With r2SCAN+rVV10, we obtain for Rb₂LiTaO₄ (P2/c, no. 13) a V/N of 14.3 Å³ per atom.
Calculations on NbWC₂ (Pnma, no. 62) with PBE yield a V/N of 11.0 Å³ per atom.
Calculations on Zr₂VOs₃ (P6₃/mmc, no. 194) with PBE yield a V/N of 16.8 Å³ per atom.
With r2SCAN, we obtain for CrPS₃ (P31m, no. 157) a V/N of 19.9 Å³ per atom.
With r2SCAN, we obtain for LiLu4RhSi4 (P21/m) a V/N of 18.6 Å³ per atom.
Calculations on Cr₃Hf₄S₈ (C2/m, no. 12) with r2SCAN yield a V/N of 17.8 Å³ per atom.
With r2SCAN+D4, we obtain for SbBO3 (P21) a V/N of 13.9 Å³ per atom.
Calculations on LiAlV4O6 (C2/m) with r2SCAN+U yield a V/N of 9.6 Å³ per atom.
With r2SCAN+U, we obtain for LiVMoF₆ (R3, no. 146) a V/N of 12.6 Å³ per atom.
With r2SCAN, we obtain for BaAuGa (P63/mmc) a V/N of 28.5 Å³ per atom.
Calculations on orthorhombic CsSrCl₃ (Pnma, no. 62) with r2SCAN+rVV10 yield a V/N of 34.7 Å³ per atom.
With optB86b-vdW, we obtain for ZrSnSe₄ (Imm2, no. 44) a V/N of 26.1 Å³ per atom.